Calculations on the reaction Al* + 3 F* + 2 N2H4(g) → Al vacancy + AlF3(N2H4)2(g) at a top Al atom (originally bonded to 3 O and 3 F) on F-terminated α-Al2O3(0001) (15.3 F/nm²) (1.37 nm² surface cell) with ωB97M-V//r²SCAN+rVV10 (remark: not checked against measurements) yield an overall energy of reaction per atom etched of 1.82 eV.